{"compound": "In8Au", "space_group": "I4/mmm", "method": "r²SCAN+SOC", "DOS near E_F (about ±0.2 eV) [states/eV per atom]": 0.410}
{"compound": "Ga4Sr3", "space_group": "Immm", "system": "(100) surface, 4.3-Å-thick slab", "method": "HSE06", "DOS near E_F (about ±0.2 eV) [states/eV per atom]": 0.381}
{"compound": "Pt2YCa", "space_group": "Amm2", "system": "(010) surface, 9.6-Å-thick slab", "method": "PBEsol", "DOS near E_F (about ±0.2 eV) [states/eV per atom]": 0.586}
{"compound": "SnPdSe2", "system": "(11-20) thin film, slab thickness of about 8 Å, indexed in the ordered cell, Sn atoms nearest the surface replaced with Fe", "method": "r2SCAN", "DOS near E_F (about ±0.2 eV) [states/eV per atom]": 0.446, "spin polarization around the Fermi energy [%]": 25.34, "maximum local spin moment [Bohr magnetons]": 3.129}
{"compound": "Sr7Ba2", "space_group": "P-3m1", "system": "(10-11) surface, 10.5-Å-thick slab", "method": "r2SCAN", "DOS near E_F (about ±0.2 eV) [states/eV per atom]": 1.534}
{"compound": "CoMn2Sb", "space_group": "F-43m", "system": "(110) surface, 8.3-Å-thick slab", "method": "vdW-DF-cx", "remark": "doubtful: the run may have ended in a false, metastable or unconverged electronic or spin state", "DOS near E_F (about ±0.2 eV) [states/eV per atom]": 1.104, "spin polarization around the Fermi energy [%]": -12.45, "maximum local spin moment [Bohr magnetons]": 3.483}
{"compound": "Hf6InN", "space_group": "R-3", "system": "(11-20) surface, 8.4 Å film", "method": "optB88-vdW", "DOS near E_F (about ±0.2 eV) [states/eV per atom]": 0.993}
{"compound": "IrSc2Mg", "space_group": "P4/mmm", "system": "(110) surface, 4.4-Å-thick slab", "method": "PBEsol", "DOS near E_F (about ±0.2 eV) [states/eV per atom]": 0.980}
{"compound": "Mo2Y2Ge2C", "space_group": "C2/m", "system": "(100) surface, 4.6-Å-thick slab", "method": "PBEsol", "DOS near E_F (about ±0.2 eV) [states/eV per atom]": 0.707}
{"compound": "Mg3CaSr2", "system": "(110) thin film, thickness t ≈ 9 Å (ordered-cell indices)", "method": "PBEsol", "DOS near E_F (about ±0.2 eV) [states/eV per atom]": 1.026}
{"compound": "Mg5PdAg4", "space_group": "P4/mmm", "system": "(101) surface, 12.7 Å film", "method": "SOGGA", "DOS near E_F (about ±0.2 eV) [states/eV per atom]": 0.340}
{"compound": "Ru3PtGeSi3", "system": "(110) film, about 11 Å thick, with V for the outermost Si", "method": "EV93", "DOS near E_F (about ±0.2 eV) [states/eV per atom]": 0.549, "spin polarization around the Fermi energy [%]": 13.75, "maximum local spin moment [Bohr magnetons]": 1.269}
{"compound": "Zr4NiBi2", "space_group": "I4/mcm", "system": "(101) surface, 6.9 Å film", "method": "r2SCAN", "DOS near E_F (about ±0.2 eV) [states/eV per atom]": 0.982}
{"compound": "Al2Cu3Au2", "system": "(001) thin film, thickness t ≈ 13 Å (ordered-cell indices)", "method": "HISS", "DOS near E_F (about ±0.2 eV) [states/eV per atom]": 0.309}
{"compound": "AuPd2RhMg4", "space_group": "R-3m", "system": "(11-20) surface, 11.1-Å-thick slab", "method": "HSE06", "DOS near E_F (about ±0.2 eV) [states/eV per atom]": 0.295}
{"compound": "Zr4CrZn3", "space_group": "P4/mmm", "system": "(110) surface, 4.6 Å film", "method": "HISS", "DOS near E_F (about ±0.2 eV) [states/eV per atom]": 0.398, "spin polarization around the Fermi energy [%]": 22.40, "maximum local spin moment [Bohr magnetons]": 3.309}
{"compound": "Pt6Rh2Ru", "space_group": "C2/m", "method": "PBEsol", "DOS near E_F (about ±0.2 eV) [states/eV per atom]": 1.585}
{"compound": "RuSrSi2", "space_group": "P2_1/m", "method": "mBEEF", "DOS near E_F (about ±0.2 eV) [states/eV per atom]": 0.403}
{"compound": "ZrLaSi", "space_group": "P4/nmm", "system": "(100) surface, 8.5-Å-thick slab", "method": "AM05", "DOS near E_F (about ±0.2 eV) [states/eV per atom]": 0.988}
{"compound": "Pt3Co", "space_group": "R-3m", "method": "r2SCAN", "DOS near E_F (about ±0.2 eV) [states/eV per atom]": 0.949, "average Fermi velocity [10⁵ m/s]": 4.556, "spin polarization around the Fermi energy [%]": -30.61, "maximum local spin moment [Bohr magnetons]": 2.203, "experimental value": "Pt3Co (Cu3Au type, Pm-3m): ordered moment 1.64 μB (for Co, atomically ordered)"}
{"compound": "In2Ge", "space_group": "Fm-3m", "method": "r2SCAN", "remark": "doubtful", "DOS near E_F (about ±0.2 eV) [states/eV per atom]": 0.229}
{"compound": "WNb", "system": "(010) thin film, ~11 Å slab cut parallel to {100} of the cubic parent structure, with Re occupying the outermost W sites", "method": "r2SCAN", "DOS near E_F (about ±0.2 eV) [states/eV per atom]": 0.836}
{"compound": "Co3Ti", "space_group": "I4/mmm", "system": "(100) surface, 5.3-Å-thick slab", "method": "r2SCAN", "remark": "doubtful", "DOS near E_F (about ±0.2 eV) [states/eV per atom]": 0.992, "spin polarization around the Fermi energy [%]": -26.55, "maximum local spin moment [Bohr magnetons]": 1.900}
{"compound": "BiRhSr", "space_group": "P2_1/m", "system": "(010) surface, 11.3-Å-thick slab", "method": "PBEsol", "DOS near E_F (about ±0.2 eV) [states/eV per atom]": 0.652}